Calculated properties

Q: What does HSE06 give for a neutral Mo vacancy in Ti3Mo2Ni (P4/mmm) (24-atom cell, from the pure elements) (remark: doubtful: it includes the strain energy of another functional's geometry)?
A: The defect formation enthalpy ΔHf is 1.84 eV.